Cl-covered Si(001)-2×1, reaction Ge2H6(g) + Cl* → GeH3* + GeH3Cl(g) (exchange with a surface group; the two bonds swap partners) at a surface Si atom, 2.36 nm² cell by transition-state theory on RPBE//r2SCAN+rVV10 (remark: not checked against measurements) => common logarithm of the barrier-crossing frequency per free site, in s⁻¹, from the gas at 1 Torr and 400 °C -23.8, common logarithm of the barrier-crossing frequency per free site, in s⁻¹, from the gas at 1 Torr and 600 °C -18.0, common logarithm of the barrier-crossing frequency per free site, in s⁻¹, from the gas at 1 Torr and 800 °C -14.3, common logarithm of the barrier-crossing frequency per free site, in s⁻¹, from the gas at 1 Torr and 1000 °C -11.7